| crystal | symmetry | functional | m_e* [m0] |
|---|---|---|---|
| Ag₂Al₂Se₃S | C2, No. 5 | SCAN | 0.18 |